Calculations on CuC2N2Te2 (space group P-1) with r2SCAN+D4 yield a density of states within about 0.2 eV of the Fermi level of 0.113 states/eV per atom. Calculations on intermetallic MnCo (space group Pm3̄m, cubic) (+3.6% biaxial strain in the (110) plane) with r2SCAN+SOC yield a density of states within about 0.2 eV of the Fermi level of 0.825 states/eV per atom, a largest spin moment on one atom of 3.182 μB and a largest orbital moment on one atom, in size of 0.020 μB. Calculations on intermetallic Cu₂In (space group P4/nmm, tetragonal) with AM05 yield a density of states within about 0.2 eV of the Fermi level of 0.366 states/eV per atom. Calculations on SrPt2SiAl (space group I-4m2) (on the lattice of SrPt2GaAl) with HSE03 yield a density of states within about 0.2 eV of the Fermi level of 0.444 states/eV per atom. Calculations on Co₃PtN (cobalt platinum nitride) (space group Pm3̄m, cubic) (-2% biaxial strain in the (001) plane) with DFT-PBEsol yield a density of states within about 0.2 eV of the Fermi level of 1.039 states/eV per atom, a spin polarisation near the Fermi level of -57.34 %, a largest spin moment on one atom of 1.500 μB, an energy relative to the unstrained cell of 14.07 meV/atom and a mean in-plane stress, positive in tension of -11.05 GPa. Calculations on Zr2C (space group P-3m1) with AM05 yield a density of states within about 0.2 eV of the Fermi level of 0.679 states/eV per atom. Calculations on HfMoVN3 (space group Imm2) with DFT-HSE06 (remark: doubtful: a missing or small moment may come from starting with too little spin, or none) yield a density of states within about 0.2 eV of the Fermi level of 0.338 states/eV per atom. With LDA (VWN), we obtain for intermetallic TaNb₂Au₆ (space group R3̄m, rhombohedral) (at 2 GPa) a density of states within about 0.2 eV of the Fermi level of 0.297 states/eV per atom. Calculations on intermetallic PtCu₃ (space group C2/m, monoclinic) with DFT-PBEsol yield a density of states within about 0.2 eV of the Fermi level of 0.367 states/eV per atom and a mean Fermi velocity of 6.645 10⁵ m/s. Calculations on intermetallic Ni₃Sn (space group Pm3̄m, cubic) (on the lattice of Ni3Ga) with DFT-r2SCAN yield a density of states within about 0.2 eV of the Fermi level of 0.558 states/eV per atom, a mean Fermi velocity of 1.781 10⁵ m/s and a largest spin moment on one atom of 0.000 μB. Calculations on Si2CGe (space group Pmn21) with DFT-r2SCAN yield a density of states within about 0.2 eV of the Fermi level of 0.158 states/eV per atom. Calculations on HfCu₂Si₂ (hafnium copper silicide) (space group I4/mmm, tetragonal) with DFT-PBEsol yield a density of states within about 0.2 eV of the Fermi level of 0.261 states/eV per atom, a shear modulus (Hill average) of 69.02 GPa, a Young's modulus (Hill average) of 181.2 GPa, an elastic constant C11 of 232.3 GPa, an elastic constant C12 of 121.2 GPa and an elastic constant C13 of 123.4 GPa. Calculations on YAlB (yttrium aluminum boride) (space group Cmcm, orthorhombic) with r2SCAN+D3(BJ) yield a density of states within about 0.2 eV of the Fermi level of 0.497 states/eV per atom. With DFT-r2SCAN, we obtain for Pb₃Si₅ (lead silicide) (space group I4̄2m, tetragonal) a density of states within about 0.2 eV of the Fermi level of 0.017 states/eV per atom. With DFT-PBEsol, we obtain for intermetallic RuAg₄ (space group R3̄m, rhombohedral) a density of states within about 0.2 eV of the Fermi level of 0.689 states/eV per atom, a spin polarisation near the Fermi level of 3.08 %, a shear modulus (Hill average) of 50.18 GPa, a Young's modulus (Hill average) of 135.4 GPa, an elastic constant C11 of 255.4 GPa and an elastic constant C12 of 125.1 GPa. With DFT-PBEsol, we obtain for Co2HfSi2 (space group I4/mmm) (+3% biaxial strain in the (100) plane) a density of states within about 0.2 eV of the Fermi level of 0.499 states/eV per atom, a Drude plasma energy (mean over directions) of 4.428 eV, a resistivity times mean free path, ρλ (mean over directions) of 12.26 10⁻¹⁶ Ω m², an energy relative to the unstrained cell of 24.36 meV/atom and a mean in-plane stress, positive in tension of 9.582 GPa.